First-principles data

- elementary step HCHO* → CH2* + O* on C6H6-covered Mo(110) with 1.7 preadsorbed C6H6 per nm², 1.75 nm² cell: optB88-vdW//rev-vdW-DF2 (remark: the same calculation in rev-vdW-DF2 missed its lab check on clean surfaces' barriers; any barrier to entering the layer is left out) energy of the transition state relative to the gas-phase reactant -1.91 eV
- bare, unpassivated (110) InP, surface In atom (bonded to 3 P, and to S of the adsorbate; 0.2 Å below the adsorbate-free surface's top heavy atom) beside the adsorbed product of the step H2S → SH* + H* (H2S dissociates at a bond to H), coverage 0.68 per nm²: HSE06 ΔSCF on r²SCAN+rVV10 geometries (remark: its lab check passed, but had no case like this; the product may have lower forms) core-level In 3d5/2 binding-energy shift (relative to the substrate's own line) -0.14 eV
- baddeleyite (ZrO2), fluorine at the oxygen position paired with titanium at the zirconium position, charge -1, spin 1, on the O site with 3 Zr at a mean 2.09 Å, about C1 symmetry, nucleus: O with 3 Zr at 2.12 to 2.18 Å and 1 Ti at 2.27 Å, 2.27 Å from the atom with the most spin: HSE06 isotropic ¹⁷O hyperfine coupling a 1.05 MHz, axial ¹⁷O hyperfine coupling b (A∥ = a + 2b) 0.94 MHz, net spin on the atom (in its Voronoi cell) 0.037 electrons, net p spin on the atom (in its PAW sphere) 0.004 electrons
- monoclinic HfO2(001) after amination, with bridge-bonded NH2 at 3.8 nm⁻² and bridge-bonded OH at 3.8 nm⁻², surface Hf atom (bonded to 5 O and N, and to F of the adsorbate; 1.3 Å below the adsorbate-free surface's top heavy atom) beside intact adsorbed SiF4, coverage 0.95 per nm²: r²SCAN ΔSCF on r²SCAN+rVV10 geometries (remark: its lab check passed, but had no case like this; the surface is metastable, as it has a lower form; its calibration, in a metal, may not carry over; less sure for a transition metal in a compound) core-level Hf 4f7/2 binding energy (from the vacuum level of the adsorbate-free surface, calibrated to one measured line) 21.00 eV
- α-cristobalite SiO2(101) with 4.9 single silanols per nm², reaction O-Ti(C5H5)(NMe2)2* + O3 → O-Ti(NMe2)2(C5H5O3)* (oxidant's insertion; following O-H* + TiCp(NMe2)3 → O-Ti(C5H5)(NMe2)2* + HNMe2; the grafted Ti is bonded to one O of the surface), 1.63 nm² cell: transition-state theory on HSE06-D3(BJ)//r²SCAN+rVV10 (remark: not checked against measurements; a higher saddle may lie on the way; an electron probably moves on adsorption; one determinant describes ozone poorly; the surface has already gained unpaired spins) log10 of the rate constant of crossing the barrier in s⁻¹ (from the adsorbed state, 100 °C) -2.5, log10 of the rate constant of crossing the barrier in s⁻¹ (from the adsorbed state, 200 °C) 0.6, log10 of the rate constant of crossing the barrier in s⁻¹ (from the adsorbed state, 300 °C) 2.6, log10 of the rate constant of crossing the barrier in s⁻¹ (from the adsorbed state, 400 °C) 4.0
- distorted cubic TaN(100) without adsorbates, C atom (bonded to 3 H and N; one of 4 alike) of intact adsorbed Zr(NEtMe)4, coverage 0.65 per nm²: r²SCAN ΔSCF on r²SCAN+rVV10 geometries (remark: its lab check passed, but had no case like this; the thin slab distorts; the surface is metastable, as it has a lower form; the slab is probably too thin, so it may be 0.4 eV off; the hole is probably overscreened in this small cell) core-level C 1s binding energy (from the Fermi level, calibrated to one measured line) 286.42 eV
- Si-I, substitutional gold dopant paired with a substitutional nitrogen dopant, net spin 1 μB at charge +1 and 2 μB at charge 0: HISS (remark: the spin is unsure) mass-weighted displacement ΔQ between the charge states (+1/0) 1.77 amu^½ Å, largest displacement of an atom between the charge states (+1/0) 0.10 Å
- reaction RuH2(PF3)4* + H* -> RuH(PF3)4* + H2* on aluminum-terminated RuAl(100) precovered with 13.6 H/nm², 1.61 nm² cell: harmonic transition-state theory on optB88-vdW//rev-vdW-DF2 (remark: the same calculation in rev-vdW-DF2 missed its lab check on clean surfaces' barriers; an adsorbed state may be short-lived; it may split as it lands; may be too fast, as any rise to the separated fragments isn't counted) log10 of the forward rate constant in s⁻¹ (200 °C, per site at unit coverages) 10.3, log10 of the forward rate constant in s⁻¹ (300 °C, per site at unit coverages) 10.7, log10 of the forward rate constant in s⁻¹ (400 °C, per site at unit coverages) 11.0
- the reactant complex of the gas-phase abstraction W((CH3)3CN)2(N(CH3)2)2 + OH → W(CH3C(CH2)(CH3)N)((CH3)3CN)(N(CH3)2)2 + H2O, doublet: ωB97X-D3(BJ) entropy at 298 K and 1 bar relative to the separated reactants -146.6 J/(mol K), W-O distance (additional bond between the two reactants) 1.99 Å, W-O Mayer bond order (additional bond between the two reactants) 0.97, total Hirshfeld charge on the first reactant's atoms 0.23 e, net spin population on the first reactant's atoms 0.98
- Si-doped cubic BN (F-43m) with 1.56% of the N sites substituted (1.3×10²¹ cm⁻³), periodic array of neutral dopants, at the undoped r2SCAN lattice, site symmetry 3m, no spin-orbit coupling: LAK on r²SCAN geometries (remark: not checked against measurements; another form is close in energy, and other methods may prefer it) magnetic moment per dopant 1 μB, magnetic moment on Si 0.22 μB, magnetic moment on Si's neighbors 0.29 μB
- cubic In2O3, nitrogen at the oxygen position paired with nitrogen at the oxygen position, charge +2, spin 1, about C2 symmetry, nucleus: In with 6 O at 2.12 to 2.23 Å, 4.83 Å from the atom with the most spin, mean of 2 alike: r²SCAN on HSE06 geometries (remark: the sign means little, as η is near 1) quadrupole coupling eQVzz/h of ¹¹⁵In -100 MHz
- OH/H-terminated GaN(10-10) (OH on every top Ga, H on every top N) with 1.0 OH nm⁻² exchanged for Cl, reaction OH(surface) + 1/2 Cl2(g) → Cl(surface) + 1/2 O2(g) + 1/2 H2(g), 0.99 nm² cell: HSE06//r²SCAN+rVV10 (remark: not checked against measurements) mean reaction energy (from zero up to this coverage) 1.09 eV
- alpha-Al2O3, chlorine at the oxygen position paired with interstitial oxygen, charge 0, spin 1/2, about C1 symmetry: r²SCAN on HSE06 geometries (remark: this charge is never the stable one) net spin on all the Al atoms -0.01 electrons, net spin on all the Cl atoms 0.00 electrons, net spin on all the O atoms 1.02 electrons
- pristine Ru(0001) slab, band of the antisymmetric C-H stretch of CH3 bonded to three Ru (2 modes per cell) at the reacting site after the step OMe* → O* + CH3* (earlier: OMe is adsorbed alone), 1.0 nm² cell: r²SCAN+rVV10 (remark: the product may have lower forms) mean length of the stretching bonds 1.116 Å, Cartesian force constant between the bond's two atoms (along the bond) 24.9 eV/Å²
- Ge vacancy near the SiO2/Si0.5Ge0.5(001) interface (Si0.5Ge0.5 strained to Si), 9.1 Å into the Si0.5Ge0.5 from interface 2, at a site bonded to 2 Ge + 2 Si: HSE06 (remark: one site in one model; shallow levels aren't counted; a nearby site is lower; a lower state of another sort isn't counted) stable charge with the Fermi level at the VBM of Si0.5Ge0.5 0.00 e, stable charge with the Fermi level at the CBM of Si0.5Ge0.5 -2 e
- shorted metal-ferroelectric-metal structure of Pca2_1 Hf0.5Zr0.5O2(001) with W(111) as top and bottom electrodes, 8 cation planes thick, ordered alloy, bcc W strained to fit the film, abrupt single-domain model, polarization counted from cubic fluorite: LDA on r²SCAN+rVV10 geometries (remark: the same calculation in HSE06 missed its lab check; the electrode is strained by up to 6.7%) electron barrier (interface that the polarization points toward) 2.03 eV, hole barrier (interface that the polarization points toward) 1.98 eV
- gas-phase abstraction Rh(MeCp)(chd) + H → Rh(cyclo[CH2CHCHCHCHCH])(MeCp) + H2, chd: 1,3-cyclohexadiene: PBE0-D3(BJ)//ωB97X-D3(BJ) (remark: the same calculation in ωB97M-V missed its lab check on transition metals' reaction enthalpies) reaction enthalpy at 298 K -79.7 kJ/mol
- amorphous InGaZnO4 (cooled at 3 K/ps), O atom (bonded to 1 In, 1 Ga and 1 Zn; 2.44 Å from the defect) at an O vacancy holding one H (charge -1; as H on metal; the missing O was bonded to 1 In, 1 Ga and 2 Zn; nearest metals Zn at 1.3 Å, Ga at 1.9 Å, Zn at 1.9 Å, In at 2.6 Å and Ga at 3.2 Å): HSE06 on r²SCAN geometries (remark: such values missed their lab check; a learned potential made the glass; it may ionize in a larger cell; metals trap two of the electrons, and in HSE06 such forms are almost never as stable as charge +1) quadrupole coupling C_Q of ¹⁷O 4.38 MHz
- O vacancy with extra NH, near the a-HfO2/a-SiO2 interface, 0.3 Å into the amorphous HfO2 from interface 1: HISS (remark: one site in one model; includes a wider rearrangement of the stack; not checked against measurements) binding energy (positive if bound) relative to a free NH radical (Fermi level at the CBM of amorphous HfO2) 8.26 eV
- β-Ga2O3 (space group C2/m), interstitial O next to interstitial O, charge 0, at a 3-fold site of O, C1 but nearly Cs symmetry, local vibrational mode: the 2nd highest of 2, mainly a stretch of O-O: PBEsol at r²SCAN's lattice (remark: its lab check passed, but had no case like this) harmonic wavenumber (80-site cell, one k-point) 954 cm-1
- MgO(111) (hydroxylated, initial bridging OH: 13.1 nm⁻², OH replaced by F: 1.1 nm⁻²), 0.92 nm² cell: r²SCAN+rVV10 mean Bader charge (added F bonded to 3 Mg) -0.92 e, mean F-Mg bond length (added F bonded to 3 Mg) 1.995 Å
- F-43m InP with [Al_In] = 1.2×10²¹ cm⁻³ (6.25% of In sites), periodic array of neutral dopants, at the undoped r2SCAN+rVV10 lattice, site symmetry -43m: r²SCAN (remark: not checked against measurements) mean nearest-neighbor distance of Al 2.399 Å, displacement of Al from the lattice site 0.00 Å, mean nearest-neighbor distance of the replaced atom in the undoped host 2.549 Å
- unsupported 6-cation-layer (111) slab cleaved from ferroelectric o-Hf0.5Zr0.5O2 (Pca21), polar axis c, Hf and Zr in alternate planes, with 1 × (OH⁻ added on the positive face and H⁺ added on the negative face), doped with 1 Ti for Hf per 45 Å² cell, dopants in the outermost cation layer at the polarization's negative face: r²SCAN+rVV10 (remark: not checked against measurements; sensitive to the arrangement of H; the k-mesh can miss a band edge) ionisation energy (polarization's positive face) 6.58 eV, ionisation energy (polarization's negative face) 6.06 eV, electron affinity (polarization's positive face) 3.57 eV, electron affinity (polarization's negative face) 3.05 eV, calculated band gap (counting any surface states) 3.0 eV
- amorphous In-Ga-Zn-O (In:Ga:Zn = 5:1:6), Zn atom (bonded to 4 O; 3.66 Å from the defect) at an O vacancy holding one H (charge +1; as H on metal; the missing O was bonded to 3 In and 1 Zn; nearest metals Zn at 2.0 Å, In at 2.3 Å, In at 2.4 Å, In at 2.8 Å and In at 2.8 Å): LAK on r²SCAN geometries (remark: such values missed their lab check; a learned potential made the glass; the sign means little, as η is near 1) quadrupole coupling C_Q of ⁶⁷Zn -17.6 MHz